Simulation summary

We ran DFT (r2SCAN) on a neutral C vacancy (site 5 of 7) in Hf4Zr3C7 in R3m (42-atom cell) and found that its density of states within about 0.4 eV of the Fermi level is 0.140 states/eV per atom.

When UAgCu4 in F-43m, cubic is calculated with DFT (LDA) (remark: not the ground state; doubtful: the run may have ended in a false, metastable or unconverged electronic or spin state), the density of states within about 0.4 eV of the Fermi level is 2.539 states/eV per atom and the largest spin moment on one atom is 0.000 μB.